Calculated properties

Ga2CaP2 (space group P6_3/mmc) (ε_biax = +2.4% in the (0001) plane) was studied in PBE, where its volume equals 22.2 Å³/atom.